Computed values

HfZr2TiO8 (space group P-42m), +0.75% biaxial strain in the (001) plane | DFT (PBEsol) (remark: doubtful) | average electron effective mass 1.93 m_e
barium strontium hafnium oxide BaSr2Hf3O9 (space group #123) | DFT (PBEsol) | average electron effective mass 0.46 m_e
Sn3SSe5 (space group P3m1) | PBE+D3 | average electron effective mass 0.27 m_e
strontium lead titanium oxide Sr2PbTiO6 (space group #99) | DFT (PBE) | average electron effective mass 0.32 m_e
rubidium gold selenide RbAu3Se2 (space group #164), (0001) plane strained biaxially by +3.6% | GLLB-SC | average electron effective mass 0.36 m_e
rubidium barium iodide RbBaI3 (space group #62) | RPBE | average electron effective mass 1.06 m_e
Li2TaOF5 (space group #144) | DFT (LDA) | average electron effective mass 7.17 m_e
CuGaSi2O6 (space group #15) | DFT (PBE) | average electron effective mass 0.63 m_e
aluminum nitride, nanosheet | DFT (PBE) | average electron effective mass 0.50 m_e
yttrium(III) chloride, nanosheet | DFT (PBEsol) | average electron effective mass 2.15 m_e
Cs2Pb2ClBr5 (space group Fmm2), -1.6% biaxial strain in the (010) plane | rev-vdW-DF2 | average electron effective mass 0.23 m_e
AlB3N2P2 (space group #160) | DFT (PBEsol) | average electron effective mass 0.40 m_e